Crystal  Symmetry  System  Method  Result
monoclinic Ge₃S₅Se  Cm  (001) in-plane biaxial strain of +3%, no out-of-plane cell relaxation  r2SCAN+rVV10  mean NN distance 2.410 Å; shortest bond length from Se to its first coordination sphere 2.526 Å; longest Se–X distance (X = first-shell neighbor) 2.545 Å
hexagonal TiNi₂Ge  P6₃/mmc  in the unit cell of ZrNi₂Ge  r2SCAN meta-GGA  mean NN distance 2.493 Å; ⟨dNN⟩ (Ti site, 8-fold coordination) 2.688 Å
cubic Zr₆GaSb  Pm3̄  in the unit cell of Ta₆GaSb  r2SCAN meta-GGA  mean NN distance 2.621 Å; ⟨dNN⟩ (Zr site, 14-fold coordination) 3.036 Å
Ba2SbBr  P4/mmm  on the lattice of Sr2SbBr  r2SCAN meta-GGA  mean NN distance 3.232 Å; ⟨dNN⟩ (Ba site, 6-fold coordination) 3.304 Å
Y2ScInN4  Pmm2  -3.6% uniaxial strain along [001], other dimensions held  r2SCAN meta-GGA  mean NN distance 2.294 Å; shortest bond length from Y to its first coordination sphere 2.314 Å; longest Y–X distance (X = first-shell neighbor) 2.406 Å
trigonal CsTiO₆Br  P312  in the unit cell of CsTiO₆I  r2SCAN meta-GGA  mean NN distance 1.978 Å; ⟨dNN⟩ (Br site, 6-fold coordination) 1.814 Å
hexagonal K₂HfH₆  P6̄2m  (0001) in-plane biaxial strain of +1.5%, no out-of-plane cell relaxation  r2SCAN meta-GGA  mean NN distance 2.153 Å; shortest bond length from K to its first coordination sphere 2.690 Å; longest K–X distance (X = first-shell neighbor) 2.764 Å
AgAlSe2  P3m1  +1.5% uniaxial strain along [1-100], other dimensions held  HSE06 hybrid DFT  mean NN distance 2.554 Å; shortest bond length from Al to its first coordination sphere 2.524 Å; longest Al–X distance (X = first-shell neighbor) 2.658 Å
half-Heusler ZrPtPb  -  in the unit cell of ZrPtSn  r2SCAN meta-GGA  mean NN distance 2.763 Å; ⟨dNN⟩ (Pb site, 4-fold coordination) 2.763 Å
cubic MgRh₂Zn  Fm3̄m  in the unit cell of MgRh₂Si  r2SCAN meta-GGA  mean NN distance 2.577 Å; ⟨dNN⟩ (Zn site, 8-fold coordination) 2.577 Å
tetragonal MgLuNO  P4/mmm  in the unit cell of MgScNO  r2SCAN meta-GGA  mean NN distance 2.185 Å; ⟨dNN⟩ (Lu site, 6-fold coordination) 2.197 Å
ScZrAg4Ga2  P-6m2  on the lattice of ScZrPd4Ga2  r2SCAN meta-GGA  mean NN distance 2.637 Å; ⟨dNN⟩ (Ag site, 11-fold coordination) 2.791 Å
wurtzite BeO  -  shear strain of +4.5% between the [11̄00] and [112̄0] directions  r2SCAN meta-GGA  mean NN distance 1.630 Å; shortest bond length from Be to its first coordination sphere 1.630 Å; longest Be–X distance (X = first-shell neighbor) 1.657 Å
monoclinic Cu₂SiS₃  Cc  shear strain of +1.8% between the [010] and [100] directions  HSE06 hybrid DFT  mean NN distance 2.178 Å; shortest bond length from S to its first coordination sphere 2.089 Å; longest S–X distance (X = first-shell neighbor) 2.394 Å
orthorhombic HfPdGe  Pnma  in the unit cell of HfPdSi  r2SCAN meta-GGA  mean NN distance 2.556 Å; ⟨dNN⟩ (Ge site, 9-fold coordination) 2.651 Å
orthorhombic Ta₂Al  Fmmm  in the unit cell of Mo₂Al  r2SCAN meta-GGA  mean NN distance 2.658 Å; ⟨dNN⟩ (Ta site, 8-fold coordination) 2.722 Å
monoclinic Na₂AcLaSe₄  P2/m  in the unit cell of Na₂AcYSe₄  r2SCAN meta-GGA  mean NN distance 3.024 Å; ⟨dNN⟩ (La site, 6-fold coordination) 3.007 Å
tetragonal Si₃CGe₂  I4̄m2  uniaxially strained by -3.6% along [110], zero transverse strain  r2SCAN meta-GGA  mean NN distance 2.164 Å; shortest bond length from C to its first coordination sphere 2.032 Å; longest C–X distance (X = first-shell neighbor) 2.032 Å
monoclinic AuBO₂  C2/m  in the unit cell of AgBO₂  DFT (PBEsol)  mean NN distance 1.637 Å; ⟨dNN⟩ (Au site, 2-fold coordination) 2.127 Å
tetragonal Ba₄SrO₅  I4/m  shear strain of +1.12% between the [110] and [001] directions  r2SCAN meta-GGA  mean NN distance 2.665 Å; shortest bond length from O to its first coordination sphere 2.610 Å; longest O–X distance (X = first-shell neighbor) 2.879 Å
cubic VRhSn  F4̄3m  in the unit cell of TaRhSn  r2SCAN meta-GGA  mean NN distance 2.668 Å; ⟨dNN⟩ (V site, 4-fold coordination) 2.668 Å
rhombohedral KN₃  R3̄m  shear strain of +4.5% between the [11̄00] and [112̄0] directions  r2SCAN meta-GGA  mean NN distance 1.593 Å; shortest bond length from K to its first coordination sphere 2.847 Å; longest K–X distance (X = first-shell neighbor) 2.863 Å
SnGe4Se4Te  R3m  +1.5% biaxial strain in the (0001) plane, other dimensions held  r2SCAN meta-GGA  mean NN distance 2.726 Å; shortest bond length from Se to its first coordination sphere 2.677 Å; longest Se–X distance (X = first-shell neighbor) 3.215 Å
tetragonal ZrWGeSi₃  P4mm  in the unit cell of TaWGeSi₃  r2SCAN meta-GGA  mean NN distance 2.578 Å; ⟨dNN⟩ (Zr site, 10-fold coordination) 2.747 Å
tetragonal AlB₄N₅  I4̄m2  uniaxially strained by +2% along [110], zero transverse strain  r2SCAN meta-GGA  mean NN distance 1.625 Å; shortest bond length from N to its first coordination sphere 1.601 Å; longest N–X distance (X = first-shell neighbor) 1.610 Å
Mo2C  P-3m1  on the lattice of Ta2C  r2SCAN meta-GGA  mean NN distance 2.155 Å; ⟨dNN⟩ (Mo site, 3-fold coordination) 2.155 Å
trigonal PbSi₃  P3m1  in the unit cell of SnSi₃  r2SCAN meta-GGA  mean NN distance 2.408 Å; ⟨dNN⟩ (Pb site, 4-fold coordination) 2.574 Å
rutile SnO₂  P4₂/mnm  uniaxially strained by +1.6% along [110], zero transverse strain  HSE06 hybrid DFT  mean NN distance 2.063 Å; shortest bond length from O to its first coordination sphere 2.057 Å; longest O–X distance (X = first-shell neighbor) 2.093 Å
orthorhombic Hf₂CrN₃  Immm  (001) in-plane biaxial strain of +1.5%, no out-of-plane cell relaxation  r2SCAN meta-GGA  mean NN distance 2.193 Å; shortest bond length from Cr to its first coordination sphere 2.197 Å; longest Cr–X distance (X = first-shell neighbor) 2.274 Å
MgTiRhIn  F-43m  on the lattice of MgTiRhAl  r2SCAN meta-GGA  mean NN distance 2.696 Å; ⟨dNN⟩ (In site, 8-fold coordination) 2.696 Å
tetragonal Sr₂FeO₂F₂  I4/mmm  uniaxially strained by -3.6% along [110], zero transverse strain  r2SCAN meta-GGA  mean NN distance 2.242 Å; shortest bond length from F to its first coordination sphere 2.451 Å; longest F–X distance (X = first-shell neighbor) 2.828 Å
cubic PbSiO₃  Pm3̄m  (001) in-plane biaxial strain of -4.5%, no out-of-plane cell relaxation  r2SCAN meta-GGA  mean NN distance 1.935 Å; shortest bond length from Si to its first coordination sphere 1.772 Å; longest Si–X distance (X = first-shell neighbor) 1.855 Å